First-principles data

Calculations on In2GaAsPSb [Pc, No. 7] (2 + 2 superlattice) with PET-OMat-S (machine-learned potential) yield a shear modulus (Hill average) of 22.45 GPa and a Young's modulus (Hill average) of 58.09 GPa. Calculations on Mg2SnSiO6 [R3, No. 146] with rigid-ion Morse (force field) yield a shear modulus (Hill average) of 94.21 GPa, a Young's modulus (Hill average) of 245.7 GPa, an elastic constant C11 of 360.0 GPa, an elastic constant C12 of 141.5 GPa, an elastic constant C13 of 132.0 GPa and an elastic constant C33 of 348.2 GPa. With SevenNet-0 (machine-learned potential), we obtain for Li4TeSeO6 [P1, No. 1] (1 + 1 superlattice) a shear modulus (Hill average) of 20.39 GPa, a Young's modulus (Hill average) of 52.11 GPa, a highest zone-centre vibration of the computed cell of 716.8 cm⁻¹, a Poisson's ratio (Hill average) of 0.278, a longitudinal speed of sound in a polycrystal of 4.312 km/s and a transverse speed of sound in a polycrystal of 2.391 km/s. With PET-OMAD-S (machine-learned potential), we obtain for Nb6GaSb [P-4m2, No. 115] (2 + 2 superlattice) a shear modulus (Hill average) of 65.40 GPa, a Young's modulus (Hill average) of 172.2 GPa, a Poisson's ratio (Hill average) of 0.317, a longitudinal speed of sound in a polycrystal of 5.229 km/s, a transverse speed of sound in a polycrystal of 2.708 km/s and an elastic Debye temperature of 348.1 K. Calculations on Al3Ga3Sb2As4 [Pm, No. 6] (1 + 1 superlattice) with PET-OMAD-S (machine-learned potential) yield a shear modulus (Hill average) of 32.84 GPa and a Young's modulus (Hill average) of 83.00 GPa. Calculations on TiGaAl2Sb2As2 [Pmm2, No. 25] (4 + 4 superlattice) with PET-OMat-S (machine-learned potential) yield a shear modulus (Hill average) of 14.75 GPa and a Young's modulus (Hill average) of 40.57 GPa. With PET-OMAD-S (machine-learned potential), we obtain for KSnSb [P6_3mc, No. 186] a shear modulus (Hill average) of 12.64 GPa, a Young's modulus (Hill average) of 31.84 GPa, an elastic constant C11 of 40.21 GPa, an elastic constant C12 of 15.26 GPa, an elastic constant C13 of 13.92 GPa and an elastic constant C33 of 32.85 GPa. Calculations on Ta3AsP2 [Imm2] with SevenNet-0 (machine-learned potential) yield a shear modulus (Hill average) of 61.29 GPa, a Young's modulus (Hill average) of 164.9 GPa, a highest zone-centre vibration of the computed cell of 351.6 cm⁻¹, a Poisson's ratio (Hill average) of 0.346, a longitudinal speed of sound in a polycrystal of 4.788 km/s and a transverse speed of sound in a polycrystal of 2.326 km/s. Calculations on MgHg2Se3 [C2, No. 5] with MACE-MPA-0 (machine-learned potential) (remark: doubtful: it relaxed to a cell whose proportions differ from the given one's by over 8%) yield a shear modulus (Hill average) of 9.10 GPa, a Young's modulus (Hill average) of 23.21 GPa and a highest zone-centre vibration of the computed cell of 266.8 cm⁻¹. Calculations on Li2Ag4SnGe [P4/mmm] (1 + 1 superlattice) with PET-OMat-S (machine-learned potential) yield a shear modulus (Hill average) of 18.72 GPa, a Young's modulus (Hill average) of 51.08 GPa, a Poisson's ratio (Hill average) of 0.364, a longitudinal speed of sound in a polycrystal of 3.424 km/s, a transverse speed of sound in a polycrystal of 1.582 km/s and an elastic Debye temperature of 203.7 K. With GGA-PBE, we obtain for KAgTa2O6 [P4/mmm, No. 123] (1 + 1 superlattice) a shear modulus (Hill average) of 89.38 GPa, a Young's modulus (Hill average) of 232.7 GPa, a Poisson's ratio (Hill average) of 0.302, a longitudinal speed of sound in a polycrystal of 6.354 km/s, a transverse speed of sound in a polycrystal of 3.385 km/s and an elastic Debye temperature of 480.4 K. Calculations on NaAgSe [P4/nmm, No. 129] (1 + 1 superlattice) with SevenNet-l3i5 (machine-learned potential) yield a shear modulus (Hill average) of 10.20 GPa, a Young's modulus (Hill average) of 27.90 GPa, a Poisson's ratio (Hill average) of 0.368, a longitudinal speed of sound in a polycrystal of 3.189 km/s, a transverse speed of sound in a polycrystal of 1.459 km/s and an elastic Debye temperature of 169.1 K. Calculations on AgCuPdSn [Pm, No. 6] with PET-OMat-S (machine-learned potential) yield a shear modulus (Hill average) of 24.34 GPa, a Young's modulus (Hill average) of 67.90 GPa, a highest zone-centre vibration of the computed cell of 179.4 cm⁻¹, a Poisson's ratio (Hill average) of 0.395, a longitudinal speed of sound in a polycrystal of 3.772 km/s and a transverse speed of sound in a polycrystal of 1.571 km/s. With MACE-MPA-0 (machine-learned potential), we obtain for TaVCN [P3m1] a shear modulus (Hill average) of 101.2 GPa, a Young's modulus (Hill average) of 270.9 GPa, an elastic constant C11 of 482.4 GPa, an elastic constant C12 of 184.9 GPa, an elastic constant C13 of 159.1 GPa and an elastic constant C33 of 542.5 GPa. With PET-MAD-S 1.6 (machine-learned potential), we obtain for Mg3SbAs [P2/c] (2 + 2 superlattice) a shear modulus (Hill average) of 18.65 GPa, a Young's modulus (Hill average) of 49.68 GPa, a Poisson's ratio (Hill average) of 0.332, a longitudinal speed of sound in a polycrystal of 4.423 km/s, a transverse speed of sound in a polycrystal of 2.218 km/s and an elastic Debye temperature of 258.1 K. With PET-OMAD-S (machine-learned potential), we obtain for In6AsPSb4 [P3m1, No. 156] (1 + 1 superlattice) a shear modulus (Hill average) of 21.41 GPa, a Young's modulus (Hill average) of 55.56 GPa, an elastic constant C11 of 77.93 GPa, an elastic constant C12 of 30.60 GPa, an elastic constant C13 of 27.39 GPa and an elastic constant C33 of 85.05 GPa.